We ran r2SCAN+U on Co2InAlO6 (space group P-1, triclinic) and found that its volumetric mass density is 5.43 g/cm^3. We ran DFT (r2SCAN) on RhVO4 (space group Cmmm, orthorhombic) and found that its volumetric mass density is 6.01 g/cm^3, its decomposition energy (negative if stable) is 60 meV atom⁻¹, its E_coh is 5.38 eV atom⁻¹ and its density of states at the Fermi level is 0.39 per eV per atom. When Cs3Ba2Be3F13 (space group P63/m, hexagonal) is calculated with DFT (r2SCAN), the formation energy per atom is -3.61 eV atom⁻¹. When Fe9Si (211) (space group I41/a, tetragonal) is calculated with DFT (r2SCAN), the surface energy per unit area is 2.68 J m-2. When KMn4IrAs2 (space group P4/mmm, tetragonal) is calculated with DFT (r2SCAN), the shear modulus of elasticity is 20 GPa and the Young's modulus E is 52 GPa. When Fe2VO5 (space group Cc) is calculated with r2SCAN+U, the volume is 10.3 Å3/atom. We ran DFT (r2SCAN) on Mo3Si4N9 (space group P-6m2) and found that its net spin moment is 0.00 Bohr magnetons per atom. We ran DFT (r2SCAN) on KNiO2 (space group P-1, triclinic) and found that its shear modulus of elasticity is 25 GPa and its Young's modulus E is 66 GPa. We ran r2SCAN+rVV10 on Nb2MoO7 (space group P21/c, monoclinic) and found that its volumetric mass density is 5.63 g/cm^3, its decomposition energy (negative if stable) is 4 meV atom⁻¹, its E_coh is 6.64 eV atom⁻¹ and its density of states at the Fermi level is 0.07 per eV per atom. We ran r2SCAN+rVV10 on SiBAsO6 (space group P1, triclinic) and found that its volume is 10.8 Å3/atom. We ran r2SCAN+rVV10 on Sc4As3 (space group R-3m, rhombohedral) and found that its formation energy per atom is -1.31 eV atom⁻¹. When Y3AlN4 (space group Pca21) is calculated with DFT (r2SCAN), the volumetric mass density is 5.29 g/cm^3, the decomposition energy (negative if stable) is 59 meV atom⁻¹ and the E_coh is 6.21 eV atom⁻¹. When Y2HfSi (space group C2/m, monoclinic) is calculated with DFT (r2SCAN), the net spin moment is 0.00 Bohr magnetons per atom. When LuGaO (space group Cmcm, orthorhombic) is calculated with DFT (r2SCAN), the volume is 17.1 Å3/atom. We ran DFT (r2SCAN) on Ba2PtSiO6 (space group P-3m1, trigonal) and found that its formation energy per atom is -2.39 eV atom⁻¹. When Ba2CoCu2N2 (space group Cmce) is calculated with DFT (PBEsol), the net spin moment is 0.16 Bohr magnetons per atom. We ran r2SCAN+D4 on W26S53 (space group P1, triclinic) and found that its volumetric mass density is 7.14 g/cm^3. We ran DFT (r2SCAN) on Fe6CoRhPt (space group P-3m1) and found that its maximum magnetic moment on an individual atom is 3.21 μ_B, its saturation magnetization is 2.18 T, its magnitude of the spin polarisation P at the Fermi energy is 43 % and its magnetic energy difference ΔE = E_other − E_FM (lowest-energy other order) is 60 meV per magnetic atom. When TaWFe6 (space group R-3m, rhombohedral) (double counting: fixed, bands: r2scan, kelvin: 600) is calculated with r2SCAN+DMFT at 600 K with a fixed double counting, paramagnetic, the paramagnetic DMFT band gap is 0.0 eV, the maximum persistent local magnetic moment along one axis in the paramagnetic state (DMFT) is 0.86 μ_B and the largest instantaneous local magnetic moment along one axis from DMFT is 1.97 μ_B. When Nb7Ge (space group P4/mmm, tetragonal) is calculated with DFT (r2SCAN), the volume is 17.8 Å3/atom. When cubic SrCoO3 (210) is calculated with DFT (r2SCAN), the surface energy per unit area is 0.98 J m-2. We ran r2SCAN+rVV10 on GaSnSbSe5 (space group P21/m, monoclinic) and found that its formation energy per atom is -0.46 eV atom⁻¹. When Sr3BiO5 (space group P4/mmm, tetragonal) is calculated with DFT (r2SCAN), the volumetric mass density is 6.00 g/cm^3, the decomposition energy (negative if stable) is 220 meV atom⁻¹ and the E_coh is 4.66 eV atom⁻¹. When Ga7B3 (space group P21/m) is calculated with DFT (r2SCAN), the volume is 16.4 Å3/atom.